DFT results

Q: What does PBE0-D3(BJ)//ωB97X-D3(BJ) give for the gas-phase dissociation ZrCp(NMe2) → Zr(NMe2) + Cp (remark: not checked against measurements; a ground state's spin is unsure)?
A: The bond dissociation energy at 0 K is 4.58 eV.

Task: estimate the LAK + Boltzmann transport with a constant mean free path result for D024 Pd3Ti (P6_3/mmc, No. 194) (r2SCAN-relaxed structure) (remark: the same calculation in r2SCAN missed its lab check).
Answer: apparent carrier density from the size of the mean Hall coefficient at 295 K 0.973 ×10²² cm⁻³ and Hall mobility at 295 K per nm of mean free path 1.86 cm²/(V s)

Task: estimate the ωB97M-V//r2SCAN+rVV10 result for an inhibitor layer of 2,2,6,6-tetramethyl-3,5-heptanedione (enol) (bound by Hthd + OH* → C11H19O2* + H2O) on a-SiO2 slab with 4.1 surface OH per nm² (A = 1.45 nm² per cell) (remark: r2SCAN+rVV10 missed its lab check on layers' densities and losses; one patch of a glass that a learned potential made; the full layer is unfavourable at 200 °C and 100 Pa; the slab has a lower form).
Answer: reaction energy per added molecule (from 0.7 to 1.4 per nm²) -0.09 eV and reaction energy per added molecule (from 1.4 to 2.1 per nm²) 1.07 eV

Task: estimate the PBE0-D3(BJ)//ωB97X-D3(BJ) result for the gas-phase dissociation Co(CO)2 → Co(CO) + CO (remark: not checked against measurements; the double hybrid and the other functionals disagree).
Answer: bond dissociation energy at 0 K 1.82 eV

Task: estimate the DFT-r2SCAN result for non-defect In-O bond near the interface of a-In2O3 covered by a-HfO2 (0.5 Å into the amorphous In2O3 from interface 1, total charge 0, reaction: among the atoms of In-O + H2, a step that breaks In-O, In-O, In-O, In-O, In-O, In-O and H-H and forms In-O, In-O, In-O, In-H, In-H, In-O, In-O, In-O and O-H) (remark: one path at one site in one model; not checked against measurements).
Answer: reaction energy (final less initial state) -0.67 eV

Q: What does harmonic transition-state theory on optB88-vdW//rev-vdW-DF2 give for the surface reaction C2(ad) → 2 C(ad) on the (Al,Ir)-terminated IrAl(110) slab (remark: the same calculation in rev-vdW-DF2 missed its lab check on barriers; the surface itself rearranges; only an estimate, as no saddle converged)?
A: The log10 of the forward rate constant in s⁻¹ (200 °C) is -10.9, the log10 of the forward rate constant in s⁻¹ (300 °C) is -6.7, the log10 of the forward rate constant in s⁻¹ (400 °C) is -3.7 and the log10 of the backward rate constant in s⁻¹ (300 °C, per site at unit coverages) is 4.8.

Q: What does r2SCAN+rVV10 give for an unsupported (001) nanosheet comprising 6 cationic layers of antipolar Pbca-HfO2 (10.0 × 5.2 × 5.0 Å cell setting, +1.5% equibiaxial strain, adsorbate-free) (remark: not checked against measurements)?
A: The spacing between cation layers 1 and 2 (counted from the surface, mean of both faces) is 2.442 Å, the spacing between cation layers 2 and 3 (counted from the surface, mean of both faces) is 2.496 Å and the spacing between cation layers 3 and 4 (counted from the surface, mean of both faces) is 2.491 Å.

Task: estimate the r2SCAN+rVV10 result for the reaction Si-CH3 + H2O → Si-OH + CH4 of one molecule with one Si-CH3 bond in p-OSG (SiCOH) with 2 CH3 per 3 Si (cell composition Si27C18O45H54) (for one 1.84 Å Si–C bond selected for low product energy, attacked Si coordinated by 3 O and 1 C, leaving C by 3 H and 1 Si, at 110°, 111° and 111° to the breaking bond) (remark: not checked against measurements; the glass is a bond-switching model).
Answer: energy of the molecule beside the bond before it reacts (relative to the free gas and the empty glass) -0.27 eV